Calculated properties

GaAl3PSb3 in Pm (on the lattice of GaAl3PAs3) was studied in DFT-HSE06, where its calculated smallest direct gap equals 0.912 eV.

rhombohedral K2InBiCl6 in #146 was studied in DFT-HSE06, where its calculated smallest direct gap equals 3.109 eV.

cubic Mg2HfO4 in #227 was studied in DFT-r2SCAN, where its calculated smallest direct gap equals 5.419 eV.

h-MgO in P63/mmc (-0.75% biaxial strain in the (11-20) plane) was studied in TPSSh, where its calculated smallest direct gap equals 4.383 eV, its E(ε) − E(0) equals 0.848 meV per atom and its avg. in-plane stress (+ = tension) equals -1.422 GPa. Experimentally, unstrained MgO (Fm-3m) has a band gap of 7.67 eV (ground-state structure, not zinc-blende).

Within TASK, InAlS3 in R3c (-4.5% uniaxial strain along [0001], other dimensions held) is found to have a calculated smallest direct gap of 3.415 eV.

Within DFT-r2SCAN, tetragonal ordered Sc0.75Ga0.25N in #139 (at 7.5 GPa) is found to have a calculated smallest direct gap of 0.923 eV.

Within TPSSh, tetragonal Ga2SiTe in #122 (+2% uniaxial strain along [001], other dimensions held) is found to have a calculated smallest direct gap of 1.461 eV.

tetragonal silver zinc phosphate in #82 was studied in DFT-HSE06, where its calculated smallest direct gap equals 4.338 eV, its harmonic average of the effective mass of holes over crystal directions equals 3.809 m_e, its modulus of rigidity (Hill average) equals 21.64 GPa, its VRH Young's modulus equals 59.19 GPa, its stiffness matrix element C11 equals 105.3 GPa and its stiffness matrix element C12 equals 54.44 GPa.